We ran DFT-PBEsol on YGa₃Al₄N₈ (space group Cm) and found that its hole mass (harmonic mean over directions) is 3.158 m_e.
We ran DFT-PBEsol on Co₇Cu (space group C2/m) (-0.5% uniaxial strain along [001]) and found that its density of states within about 0.2 eV of the Fermi level is 1.085 states/eV per atom, its spin polarisation near the Fermi level is -71.79 %, its largest spin moment on one atom is 1.666 μB, its energy relative to the unstrained cell is 0.198 meV/atom and its uniaxial stress, positive in tension is -0.869 GPa.
When rhombohedral KNbO₃ (space group R3m) (-0.8% uniaxial strain along [11-20]) is calculated with GW (G₀W₀@PBE), the calculated smallest direct gap is 4.602 eV.
When LaYTi2O6 (space group P4/mmm) (at 6 GPa) is calculated with DFT (LDA), the calculated band gap is 0.0 eV.
We ran MACE-MPA-0 (machine-learned potential) on Ti2SnO6 (space group C222) and found that its volume is 21 Å³ per atom.
When a two-dimensional structure of ZrS₂ (on the lattice of TaS2) is calculated with DFT-PBEsol (remark: without LO-TO splitting), the highest zone-center phonon frequency is 385 cm⁻¹.
We ran PET-OMat-S (machine-learned potential) on VSi₂C₂Sn (space group P3m1) and found that its volume is 14 Å³ per atom.
When a two-dimensional structure of MoS₂ (+0.5% uniaxial strain in its plane, at right angles to a shortest lattice vector) is calculated with DFT-PBE, the mean distance to the nearest neighbour is 2.412 Å, the height between the outermost atoms is 3.121 Å, the shortest distance from S to its first shell of neighbours is 2.412 Å, the longest distance from S to its first shell of neighbours is 2.417 Å and the transverse strain in the plane is -0.116 %.
We ran DFT-PBE on BaAg₂S₂ (space group P3̄m1) and found that its mean electron effective mass is 0.16 electron masses.
We ran r2SCAN+rVV10 on scacchite (MnCl₂) (remark: not the ground state) and found that its net magnetic moment is 1.7 μB per atom.
When TaNb3N4 (space group Pmm2) is calculated with SCAN, the volume is 11 Å³ per atom.
We ran PET-OMat-S (machine-learned potential) on InGa5P6 (space group P3m1) and found that its elastic constant C44 is 37.11 GPa, its Poisson's ratio (Hill average) is 0.248, its Vickers hardness (empirical estimate) is 6.611 GPa, its longitudinal speed of sound in a polycrystal is 5.631 km/s, its transverse speed of sound in a polycrystal is 3.258 km/s and its elastic Debye temperature is 385.5 K.
We ran rev-vdW-DF2 on MgGe2O3 (space group P4mm) (on the lattice of MgSn2O3) and found that its calculated band gap is 1.2 eV.
When 1T-HfS₂ (space group P3̄m1) (+3.38% shear strain between [1-100] and [0001]) is calculated with PBE+D3(BJ), the hole mass (harmonic mean over directions) is 0.644 m_e, the energy relative to the unstrained cell is 0.888 meV/atom and the shear stress is 0.367 GPa.
In the lab, unstrained SiC (α, P63mc) shows an electron mass of 0.6 m_e (averaged effective mass). We ran GFN1-xTB (tight binding) on 33R-SiC (space group R3m) (+1.5% uniaxial strain along [11-20]) and found that its mean electron effective mass is 0.58 electron masses.
When SbGaS₂Te (space group Imm2) (at 2 GPa) is calculated with DFT-PBEsol, the volume is 27 Å³ per atom.